First-principles data

Formula & Space group & Case & Method & Ionisation energy [eV] \\
\hline
Bi2S2Se & Immm & (100) surface, 12.2 Å film & DFT (PBEsol) & 5.27 \\